| compound | theory | result |
|---|---|---|
| (21$\bar{3}$0) ruthenium grain boundary | r²SCAN | boundary energy 1.87 J/m²; excess volume 0.314 Å; specific resistance 0.6118 fΩ m² |
| Σ = 5 (310) CSL boundary of Cu in its second atomic arrangement | PET-MAD (a learned potential) | boundary energy 1.28 J/m²; excess volume 0.269 Å |